We ran r2SCAN+D3(BJ) on a neutral W-on-Ta antisite (14-fold site) in Ta2NbW4 in Cm (28-atom cell, from the pure elements) and found that its defect formation energy is -0.17 eV.

When iridium cadmium silicide (Ir4Cd3Si) in Fmmm, #69 is calculated with HSE12s, the calculated bandgap is 0.00 eV.

We ran PBEsol on V2MoRuCN in C2, #5 and found that its cell volume per atom is 10.8 Å³/atom.

When a substitutional tantalum impurity at the titanium site (TaTi) in γ-CuTi-type TiAg (substituted fraction x = 1/16) is calculated with r2SCAN-L (remark: doubtful: it includes the strain energy of another functional's geometry), the substitution energy is 0.51 eV.

We ran TASK on a substitutional antimony impurity at the tellurium site (SbTe) (next to 3 Cd and 1 Mg) in Mg3Cd3S4Te2 in P3m1, #156 (substituted fraction x = 1/8) (remark: doubtful: the moment doesn't fit the electron count, so bands are partly filled on this k-mesh) and found that its net spin magnetization integrated over the cell is 0.776 μB and its maximum spin magnetic moment on a single atom is 0.207 μB.

When a neutral indium vacancy (VIn) (site 3 of 4) in indium gallium aluminum arsenide (In4GaAl2As7) in R3m, #160 (cell size N_atoms = 42) is calculated with r²SCAN, the mean outward displacement of first-shell atoms from the defect site is -0.340 Å and the maximum atomic displacement in the host lattice is 0.372 Å.

We ran r²SCAN on a (010) film of Ca2Ga3Al (about 9 Å thick (on the ordered crystal's own axes), with Zn for the outermost Al) and found that its density of electronic states g(E) within roughly 0.2 eV on either side of the Fermi level is 0.506 states/eV per atom.

When Au2ZnAl2 intermetallic in Pmmn, #59 is calculated with r2SCAN+D3(BJ), the cell volume per atom is 16.9 Å³/atom.